When magnesium cadmium mercury selenide (MgCd$_{2}$Hg$_{2}$Se$_{5}$) (I$\bar{4}$m2) (+0.8% biaxial strain in the (001) plane) is calculated with PET-OMAD-S (machine-learned potential), the mean atomic volume is 28.1 Å³ per atom.
We ran rev-vdW-DF2 on TiSn2S2Te2Se2 (C2/m) (-2% biaxial strain in the (100) plane) and found that its mean atomic volume is 25.5 Å³ per atom.
When barium bismuth aluminum oxide (BaBi$_{2}$Al$_{2}$O$_{7}$) (R32) (-2% uniaxial strain along [0001]) is calculated with DFT-PBEsol, the mean atomic volume is 17.3 Å³ per atom.
We ran DFT-r2SCAN on MoTiSiC$_{3}$ (P3m1) (remark: doubtful: the cell is unstable against strain in DFT) and found that its Voigt–Reuss–Hill shear modulus is 39.24 GPa, its modulus of elasticity (Hill average) is 110.7 GPa, its elastic constant C$_{11}$ is 328.8 GPa, its elastic constant C$_{12}$ is 155.8 GPa, its elastic constant C$_{13}$ is 121.9 GPa and its elastic constant C$_{33}$ is 390.8 GPa.